| Crystal | System | Theory | Remark | Transition level above valence band of 4H-SiC (+1/0) [eV] | Transition level above valence band of 4H-SiC (0/-1) [eV] |
|---|---|---|---|---|---|
| C interstitial near the interface of SiO2 on both c-plane faces of 4H-SiC (model no. 3) | interface 1, 4H-SiC(0001) (Si face) against a-SiO2, site 4.8 Å into the SiO2, nearest neighbours 1 O + 1 Si for charge +2 and 1 O + 2 Si for charge -2 | r²SCAN | one site in one model; one charge is only metastable; includes a wider rearrangement of the stack; the defect moves or rebonds away from this site; its depth differs with its charge; the same calculation in HSE06 missed its lab check | -0.41 | 2.91 |